Computed values

| compound | case | theory | remark | result |
|---|---|---|---|---|
| interstitial H in amorphous In-Zn oxide (In:Zn = 1:2) | 156-atom sample no. 1, Fermi level at the conduction band minimum, against ½H2 | HSE06 | a learned potential made the glass; not checked against measurements | formation energy at the most stable site (charge +1) -1.12 eV; formation energy at the most stable site (charge -1, counting only the hydride at -1) 0.96 eV |
| interstitial hydrogen in amorphous indium gallium zinc oxide (In:Ga:Zn = 10:1:1) | 177-atom cell, configuration 4, Fermi energy at the conduction band edge, ½H2 reference | DD-PBE0 | a learned potential made the glass; not checked against measurements | formation energy at the most stable site (charge +1) -1.23 eV; formation energy at the most stable site (charge -1, counting only the hydride at -1) 0.38 eV; formation energy at the most stable site (charge -1, as a hydroxyl beside two trapped electrons) -0.03 eV |